First-principles data

[r2SCAN+rVV10] tetragonal Ba₁₀Bi₄O₃ [I4/mmm], (101) facet, BaO termination above Ba, BaO and Ba and, on the other side, Ba termination above Bi: average surface formation energy = 0.52 J m⁻², mean surface stress (fxx + fyy)/2 (tension positive) = 0.8 N/m
[r2SCAN] Ba5Al5Sn [P-6m2], (10-10) surface, ending in 2 Ba over 2 Al and, on the other side, ending in Al over Ba2Sn: average surface formation energy = 0.67 J m⁻², mean surface stress (fxx + fyy)/2 (tension positive) = 0.4 N/m